Simulation summary

With r²SCAN with half a core hole, we obtain for an O atom (neighbours Ga at 1.75 Å (which has 3 O), Ga at 1.81 Å (4 O); 2.66 Å from the defect) at an O vacancy (charge +2; the missing O was bonded to 3 Ga; nearest metals Ga at 2.4 Å, Ga at 2.5 Å, Ga at 2.7 Å, Ga at 3.1 Å and Ga at 3.7 Å) in amorphous Ga2O3 (remark: such values missed their lab check; a learned potential made the glass; includes a lasting rearrangement of the glass) an O K-edge absorption onset shift relative to the same atom without the defect of -2.34 eV and an O K-edge XAS spectral centroid relative to that of the same atom in the absence of the defect of -0.62 eV.

Calculations on the reaction PtF6* → PtF5* + F* on Si-terminated PtSi(011) (axes b < a < c) precovered with 5.1 F per nm² (slab area 1.58 × 10⁻¹⁴ cm² per cell) with optB88-vdW//rev-vdW-DF2 (remark: the same calculation in rev-vdW-DF2 missed its lab check on clean surfaces' barriers; the surface itself rearranges; an adsorbed state may be short-lived; the barrier may be too high, as the path starts above the reactants' lowest state; the layer rearranges into a higher form than its reference, and a lower one may exist; a lower path, on which other bonds change too, may exist; further bonds break past the saddle) yield a forward activation barrier from the adsorbed reactant of 0.39 eV.

Calculations on aqueous [Ca(C3H2O4)(OH)(H2O)5]⁻ (capped trigonal prismatic, singlet, ligand bound by 1 carboxyl O; ligand, in any protonation state: malonate) with B3LYP-D4/C-PCM with no outer waters yield a d(O–H) of the most positively charged hydrogen of 0.969 Å, a zero point energy EZP of 490.5 kJ mol⁻¹ and a number of atoms coordinated to Ca of 7.

With r²SCAN ΔSCF on HSE06 geometries, we obtain for an O atom (bonded to 2 Si at 1.62 to 1.68 Å with an angle of 140°; 2.7 Å from the defect's centre; 0.3 Å into the Si from the interface) at a Si vacancy (charge -2; 2.9 Å into the Si from the interface) in a stack of SiO2 on Si(110) (remark: atoms' shifts narrowly missed their lab check; one small model of the interface) a ΔEB(O 1s) relative to the same atom in the defect-free system of -0.66 eV.